Computed values

Zr$_{3}$Si$_{2}$AsSe$_{3}$ (space group Pmmn, orthorhombic)
functional: DFT-r2SCAN
volume per atom: 19.0 Å3/atom

CaTbTl$_{2}$ (space group P4/mmm, tetragonal), (100) facet
functional: RPBE
remark: on the TbTl side of (100), next to Tb and Tl, at a higher saddle than the lowest, with the bond at 1.41 Å
RPBE energy of the N$_{2}$ dissociation transition state relative to the gas-phase molecule and clean surface: 0.32 eV

Li2ZnPtTi2O8 (space group P212121)
functional: DFT-r2SCAN
magnetization M: 0.00 Bohr magnetons per atom

Os2GeSi2 (space group Pbcn)
functional: DFT-r2SCAN
volume per atom: 14.5 Å3/atom

ScNbC$_{2}$ (space group R$\bar{3}$m, rhombohedral)
functional: r2SCAN+rVV10
crystal density: 5.74 g cm⁻³
energy relative to competing phases: -42 meV atom⁻¹
atomisation energy per atom: 7.38 eV per atom
Fermi-level density of states: 0.13 per eV per atom

PoO(TeO3) (space group Pca21)
functional: r2SCAN+rVV10
shear modulus G: 28 GPa
E-modulus: 72 GPa

RaZrO3 (space group Pm-3m)
functional: r2SCAN+rVV10
magnetization M: 0.00 Bohr magnetons per atom

Ta$_{2}$Co$_{3}$Ga (space group P6$_{3}$/mmc, hexagonal), (10$\bar{1}$0) facet
functional: DFT-r2SCAN
surface energy per unit area: 2.60 J/m2

Li$_{3}$Ag$_{15}$SbBr$_{17}$ (space group P31m, trigonal)
functional: r2SCAN+D4
crystal density: 5.13 g cm⁻³
Fermi-level density of states: 0.094 per eV per atom

Mg$_{6}$NiFeO$_{8}$ (space group Immm, orthorhombic)
functional: r2SCAN+U
volume per atom: 9.4 Å3/atom

Cs$_{8}$PbSn$_{3}$Te$_{12}$ (space group P2/m, monoclinic)
functional: HSE06+D3
magnetization M: 0.00 Bohr magnetons per atom

MnGa$_{3}$ (space group P4$_{2}$/mnm, tetragonal)
functional: DFT-r2SCAN
shear modulus G: 58 GPa
E-modulus: 140 GPa

ThGe (space group P6$_{3}$/mmc, hexagonal)
functional: DFT-r2SCAN
shear modulus G: 38 GPa
E-modulus: 98 GPa

YMg$_{2}$B$_{2}$N$_{4}$Br (space group P$\bar{3}$m1, trigonal)
functional: DFT-r2SCAN
E$_{f}$: -1.37 eV per atom

Y$_{3}$Sc$_{3}$Ni$_{2}$ (space group Pmc2$_{1}$, orthorhombic), interstitial H
functional: DFT-r2SCAN
H–host binding energy for a single guest atom: 0.95 eV
relaxation volume of one H interstitial: 2.2 Å3
change in the cell's net magnetic moment due to a single hydrogen interstitial: -0.74 Bohr magnetons

Ta$_{6}$PdSb (space group Cmcm, orthorhombic)
functional: DFT-PBEsol
shear modulus G: 37 GPa
E-modulus: 103 GPa

TbNiGe (space group Pnma, orthorhombic)
functional: DFT-r2SCAN
incompressibility: 111 GPa

Nb$_{3}$WOs (space group R$\bar{3}$m, rhombohedral), interstitial O
functional: DFT-r2SCAN
O–host binding energy for a single guest atom: 1.53 eV
relaxation volume of one O interstitial: 8.8 Å3
change in the cell's net magnetic moment due to a single oxygen interstitial: 0.00 Bohr magnetons

Ba$_{3}$NiO$_{5}$ (space group I4/mcm, tetragonal)
functional: DFT-r2SCAN
volume per atom: 17.0 Å3/atom

K$_{4}$NaCuO$_{3}$ (space group Immm, orthorhombic)
functional: DFT-HSE06
calculated electronic band gap: 2.93 eV

BaCuO$_{2}$ (space group Cmcm, orthorhombic), (010) facet
functional: r2SCAN+U
ionization energy: 3.04 eV

TbNiSn (space group Pnma, orthorhombic), (101) facet
functional: DFT-r2SCAN
remark: on (101), nearest to Ni
energy of dissociatively adsorbed CH$_{4}$ with adjacent fragments, using the r²SCAN functional: -1.09 eV

In$_{2}$SeS$_{2}$ (space group I4$_{1}$md, tetragonal)
functional: r2SCAN+rVV10
calculated electronic band gap: 2.11 eV

Mg$_{7}$MoInSn$_{7}$Sb$_{16}$ (space group P1, triclinic), (011) facet
functional: r2SCAN+rVV10
surface energy per unit area: 0.54 J/m2